Simulation summary

B3LYP-D4/C-PCM with 12 explicit outer waters predicts that the [Mn(HO2)2(H2O)4] species in an aqueous medium (octahedral, sextet, ligand bound by 2 O, protonated at O ×2; ligand, in any protonation state: peroxide) has a Mn–O(ligand) distance (mean) of 2.119 Å, a mean Mn–O(H2O) bond length of 2.295 Å, a number of solute–outer water hydrogen bonds with the solute as donor of 8 and a hydrogen-bond number N_HB (donor: outer waters, acceptor: solute) of 7.

B3LYP-D4/C-PCM with 12 explicit outer waters predicts that the [Mn(H3SiO4)(H2O)5]⁺ cation in water (octahedral, sextet, ligand bound by 1 O, protonated at O ×3; ligand, in any protonation state: silicate) has a Mn–O(ligand) distance (mean) of 2.063 Å, a mean Mn–O(H2O) bond length of 2.270 Å, a number of solute–outer water hydrogen bonds with the solute as donor of 11 and a hydrogen-bond number N_HB (donor: outer waters, acceptor: solute) of 7.